First-principles data

Calculations on the Te_Si–V_Si center in diamond cubic silicon (charge -1, spin 1/2, about Cs symmetry, nucleus: Si with 4 Si at 2.36 Å, 4.01 Å from the atom with the most spin, mean of 2 alike) with DFT-HSE06 (remark: the isotropic part lacks core polarization) yield a principal ²⁹Si hyperfine value (smallest in size) of -9.94 MHz, a principal ²⁹Si hyperfine value (middle in size) of -10.3 MHz and a principal ²⁹Si hyperfine value (largest in size) of -17.1 MHz.